First-principles data

The reaction O-[C5H13O2Si]* + HfCp2Me2 → O-Hf(C5H5)2Me* + [C5H13O2Si]Me* (HfCp2Me2 = bis(cyclopentadienyl)dimethylhafnium) at a full inhibitor layer of trimethoxy(propyl)silane (bound by Si(nPr)(OMe)3 + H* → SiC5H13O2* + CH4O; 2.5 per nm²), less one molecule per cell, on amorphous HfO2 with 6.7 OH per 100 Å² of surface (1.19 nm² supercell, gas pressure 10 Pa) was studied in transition-state theory on HSE06-D3(BJ)//r2SCAN+rVV10 (remark: not checked against measurements; an unconfirmed saddle; one patch of a glass that a learned potential made; with estimated vibrations), where its log10 of the surface reaction rate constant relative to the adsorbed state, k in s⁻¹, T = 250 °C equals -11.0.

Within transition-state theory on optB88-vdW//r2SCAN+rVV10, the reaction [C2H3O2]* + Ru(dmpd)2 → dmpd* + [C2H3O2]Ru(dmpd) (Ru(dmpd)2 = bis(2,4-dimethylpentadienyl)ruthenium) at a full inhibitor layer of acetic acid (bound by AcOH + OH* → C2H3O2* + H2O; 3.4 per nm²), less one molecule per cell, on amorphous SiO2 with 4.1 OH per 100 Å² of surface (1.45 nm² supercell, gas pressure 10 Pa) (remark: not checked against measurements; a higher saddle may lie on the way; a lower path may exist; from a constrained structure, not a true saddle; one patch of a glass that a learned potential made; the slab has a lower form; with estimated vibrations) is found to have a log10 of the surface reaction rate constant relative to the adsorbed state, k in s⁻¹, T = 250 °C of -24.8.